DFT results

PBEsol ΔSCF on r²SCAN geometries run on cubic Y2O3 (space group Ia-3), Bi on Y's site, charge +2, on the Y site with 6 O at 2.28 Å, atom: Bi with 6 O at 2.14 Å, part of the defect (remark: such values missed their lab check, which had only other elements; the frozen core may make Bi's shifts too large; less sure, as charge may have moved towards the hole) finished: core-level Bi 4f binding-energy shift (relative to Bi on Y's site at charge 0) = 1.07 eV